Calculated properties

When the V_{Zr} defect in baddeleyite (zirconium oxide) (charge -3, spin 1/2, about C1 symmetry, nucleus: Zr with 7 O at 2.06 to 2.28 Å, 4.08 Å from the atom with the most spin) is calculated with r2SCAN on HSE06 geometries (remark: this charge is never the stable one; the isotropic part is numerically unsure by about 3 MHz; the isotropic part lacks core polarization; in a test radical the isotropic part was over 25% off the all-electron value), the isotropic ⁹¹Zr hyperfine coupling a is -10.3 MHz.